With r2SCAN+rVV10, we obtain for Zn3TeSe2 (space group Imm2) (elements: Se and Zn) (remark: another defect is cheaper) a formation energy E_f of the most favorable Se–Zn swap defect of 5.25 eV.